Computed values

W3UK2O12 (R-3m, rhombohedral)
functional: HSE06
magnitude of the largest U magnetic moment within atomic spheres: 1.10 μB
magnitude of the largest W magnetic moment within atomic spheres: 0.13 μB

Ir7Rh2Y3 (R-3m, rhombohedral)
functional: r2SCAN
CIE 1976 lightness: 84
redness (a*): -2
CIELAB b* (+ yellow, − blue): 5
CIELAB chroma C*: 6

Mo6ScS8 (R-3, rhombohedral)
functional: r2SCAN
average atomic basin volume of scandium from Bader analysis: 11.9 Å^3
average atomic basin volume of molybdenum from Bader analysis: 13.1 Å^3
average atomic basin volume of sulfur from Bader analysis: 22.0 Å^3

KCuSnCl6 (P-31c)
functional: r2SCAN+rVV10
zz component of the K electric-field-gradient tensor in its principal axis system: -0.92 ×10²¹ V/m²
K-site field-gradient asymmetry parameter: 0.00
K NQCC (absolute value): 1.35 MHz
highest K NQR frequency: 0.673 MHz
zz component of the Cu electric-field-gradient tensor in its principal axis system: 0.97 ×10²¹ V/m²
Cu-site field-gradient asymmetry parameter: 0.00